Formula & Symmetry & Case & Theory & Remark & Result \\
\hline
zinc blende GaAs & - & complex formed by As-site Te and As-site S & hybrid DFT (HSE06) & the host may rearrange around S_As–Te_As(0) & binding energy of the complex (isolated defects minus complex) for S_As^• + Te_As^• + 2 e⁻ -> (S_As–Te_As)^× 0.03 eV \\
ZnGaInO4 & P2/m & complex formed by Ga-site Si and Zn-site Li, an ordered alloy & DFT (r2SCAN) & - & binding energy of the complex (isolated defects minus complex) for Li_Zn′ + Si_Ga^• -> (Li_Zn–Si_Ga)^× 0.45 eV \\
monoclinic HfO2 & P21/c & Sr on Hf's site next to a vacancy of O & DFT (r2SCAN) & the host may rearrange around Sr_Hf–v_O(+2); a lower state of Sr_Hf–v_O(+2) may be missing; the host may rearrange around Sr_Hf(0) & binding energy of the complex (isolated defects minus complex) for Sr_Hf^× + v_O^•• -> (Sr_Hf–v_O)^•• 1.11 eV \\
zircon-type HfSiO4 & - & complex formed by a missing Si atom and Hf-site Ti & hybrid DFT (HSE06) & Ti_Hf–v_Si(-4) may not be converged; Ti_Hf–v_Si can rearrange into a lower defect; v_Si(-4) may not be converged; v_Si can rearrange into a lower defect & binding energy of the complex (isolated defects minus complex) for Ti_Hf^× + v_Si′′′′ -> (Ti_Hf–v_Si)′′′′ 1.19 eV \\
low quartz (SiO2) & - & complex formed by Si-site Hf and O-site C & hybrid DFT (HSE06) & C_O–Hf_Si(+2) may not be converged; the host may rearrange around C_O–Hf_Si(+2) & binding energy of the complex (isolated defects minus complex) for C_O^•• + Hf_Si^× -> (C_O–Hf_Si)^•• 1.14 eV \\
monoclinic ZrO2 & - & complex formed by Zr-site La and O-site F & hybrid DFT (HSE06) & - & binding energy of the complex (isolated defects minus complex) for F_O^• + La_Zr^× -> (F_O–La_Zr)^• 0.26 eV; binding energy of the complex (isolated defects minus complex) for F_O^• + La_Zr′ -> (F_O–La_Zr)^× 0.47 eV \\
beta-Ga2O3 & C2/m & complex formed by O-site S and O-site F & PBE0 & - & binding energy of the complex (isolated defects minus complex) for F_O^• + S_O^•• -> (F_O–S_O)^••• -0.50 eV; binding energy of the complex (isolated defects minus complex) for F_O^• + S_O^× -> (F_O–S_O)^• 0.11 eV \\
wurtzite GaN & P63mc & complex formed by Ga-site Ge and N-site F & hybrid DFT (HSE06) & - & binding energy of the complex (isolated defects minus complex) for p-type limit, EF = Ev -1.49 eV; binding energy of the complex (isolated defects minus complex) for EF = Ev + Eg/2 -1.21 eV; binding energy of the complex (isolated defects minus complex) for n-type limit, EF = Ec 0.96 eV; binding energy of the complex (isolated defects minus complex) for neutral pair from neutral constituents 0.96 eV \\